Computed values

MACE-MPA-0 (machine-learned potential) gives B substituting for Al (site 3 of 4) in In3Al4P6As (Cm) (1 in 12) a substitutional energy of 2.28 eV.
HSE06 gives Ge incorporated on the Si sublattice (next to 4 Hf, 4 Nb and 1 Zr) in tetragonal HfNb2Si2Zr (I4mm) (1 in every 10 substituted) a substitutional energy of 0.14 eV.
HSE06 gives Ge incorporated on the O sublattice (next to 1 Ti) in monoclinic barium titanium oxide (Pm) (1 in every 18 substituted) a substitutional energy of 9.01 eV.
HSE06 predicts that Ag incorporated on the Ni sublattice in monoclinic Ni2Si4Ti3 (C2/m) (1 in every 8 substituted) has a substitutional energy of 2.72 eV.